Zr2HfSiO8 (I-4, No. 82) | PBE+U | hole conductivity effective mass (directional harmonic mean) 2.181 m₀